Formula, Symmetry, Theory, Result
Sc3Ni8Ga4, "Fm-3m, no. 225", r²SCAN, reflectivity (450 nm) 49 %; reflectivity (550 nm) 58 %; reflectivity (633 nm) 61 %; reflectivity (650 nm) 61 %
Ba2ZnSbN, "P2_1/m, no. 11", r²SCAN+rVV10, B/G 1.79; longitudinal sound velocity v_L 3.75 km s⁻¹; transverse elastic wave velocity v_t 2.13 km s⁻¹; v_m 2.36 km s⁻¹; θ_Debye 231 K; glass limit of κ_lat 0.48 W/(m·K)